First-principles data

Task: estimate the HSE06 result for CdMg2Se4Zn [Cm, no. 8].
Answer: computed energy band gap 2.59 eV

Task: estimate the PBEsol result for NbPd [P4/mmm, no. 123].
Answer: N(E) within ~0.4 eV of EF 0.751 states/eV per atom